InGaZnO$_4$ (amorphous), Ga atom (bonded to 4 O; 3.63 Å from the defect) at interstitial H (charge -1; as H on metal; nearest metals Zn at 1.7 Å, Zn at 1.7 Å, Zn at 2.6 Å, Zn at 2.8 Å and Zn at 3.3 Å) by LAK on r2SCAN geometries (remark: such values missed their lab check; a learned potential made the glass; usually not the lowest form at this charge; includes a lasting rearrangement of the glass) → ⁷¹Ga quadrupolar coupling constant C_Q 12.0 MHz